Hf_Si in the outermost plane of the mixed Mo/Si-terminated tetragonal MoSi₂(110) surface / RPBE on rescaled rev-vdW-DF2 geometries (remark: the same calculation in rev-vdW-DF2 missed its lab check on pure metals) / reaction energy ΔE for host + Hf(s) → Hf-substituted host + Si(s): 0.09 eV / energy of the impurity at this site relative to the same kind of site 4.5 Å deep (negative means more stable here): -1.52 eV
In-Zn-O in the amorphous phase (In:Zn at. ratio 2:1), O atom (bonded to 3 In and 1 Zn; 2.45 Å from the defect) at two interstitial H from a split H2 (charge 0; as one H on metal and a hydroxyl; the metals nearest to either H are Zn at 1.8 Å, In at 2.0 Å, Zn at 2.5 Å, In at 2.6 Å and In at 2.6 Å) / r2SCAN meta-GGA (remark: such values missed their lab check; a learned potential made the glass) / C_Q(¹⁷O): 2.46 MHz / quadrupolar asymmetry: 0.34
Ga-Zn-O in the amorphous phase (Ga:Zn at. ratio 1:1), Zn atom (bonded to 4 O; 2.55 Å from the defect) at interstitial H (charge +1; as a hydroxyl; nearest metals Zn at 2.3 Å, Zn at 2.3 Å, Ga at 2.4 Å, Zn at 2.5 Å and Ga at 3.0 Å) / HSE06 on r²SCAN geometries (remark: such values missed their lab check; a learned potential made the glass; the sign means little, as η is near 1) / ⁶⁷Zn NQCC (C_Q): 18.5 MHz
InAl3P4 in P-43m, interstitial W, an ordered alloy / r²SCAN with HSE06 band edges (remark: a lower state may be missing; spin-orbit coupling matters here, and is left out; less sure for a partly filled d or f shell; the host's gap may be too narrow) / transition level ε(+/2+) measured from the VBM: 0.78 eV / transition level ε(+/2+) measured down from the CBM: 1.62 eV / transition level ε(0/+) measured from the VBM: 1.32 eV / transition level ε(0/+) measured down from the CBM: 1.08 eV